formula & symmetry & theory & energy of formation [eV/atom] \\
\hline
AuYP₂ & I-4m2, #119 & HSE & -0.80 \\
Pb₃PtBa & I4mm, #107 & r²SCAN+SOC & -0.57 \\